With DFT-r2SCAN, we obtain for SrCaAl2Si2O8F2 (space group C2) a unit cell dimension a of 6.510 angstrom, a lattice constant b of 8.598 angstrom, a lattice constant c of 6.965 angstrom, a D$_{calc}$ of 3.780 g cm⁻³, an average nearest-neighbor distance of 1.774 angstrom and a conventional unit-cell parameter β of 114.5 degrees.